Simulation summary

| compound | symmetry | system | theory | result |
|---|---|---|---|---|
| GaAl2P3 | P3m1 | - | PET-OMAD-S+D3(BJ) (machine-learned potential) | average κL at 300 K 43.95 W/m-K; κ_lat ⊥ c at 300 K 49.04 W/m-K; c-axis phonon thermal conductivity κph at T = 300 K 33.79 W/m-K; average κL at 300 K (isotopically pure) 44.93 W/m-K |
| Al3P2As | No. 44 | pressurized to 3 GPa | MVS | calculated band gap 2.0 eV |
| MgAu2ZnGa | P3m1 | - | PET-MAD-S 1.6 (machine-learned potential) | stiffness matrix element C44 7.78 GPa; νH 0.388; longitudinal sound velocity vl (polycrystalline) 3.314 km/s; polycrystalline shear wave velocity 1.419 km/s; Debye temperature derived from elastic moduli 181.3 K |
| purple plague (AuAl2) | - | (001) plane strained biaxially by +2.4% | MN12-SX | average DOS within approximately ±0.2 eV of the Fermi level 0.275 states/eV per atom; mean Fermi speed 11.71 10⁵ m/s |